Calculated properties

| crystal | space group | system | functional | result |
|---|---|---|---|---|
| WHfSbP | Imm2, orthorhombic | - | PET-MAD-S 1.6 (machine-learned potential) | mean atomic volume 18.8 A^3/atom |
| Ru3VZr2Si3 | Amm2, orthorhombic | sheared by +1.8% between the [100] and [010] axes | RPBE | magnetization M 0.16 Bohr magnetons per atom |
| Al2GaP2As | P3m1 | -1.5% biaxial strain in the (10-10) plane | PBE | calculated energy band gap 1.08 eV |
| Ni2PAsSe6 | Cm, monoclinic | - | rev-vdW-DF2 | shortest P–X distance (X in the first shell) 2.266 Å; maximum first-shell bond length around phosphorus 2.446 Å |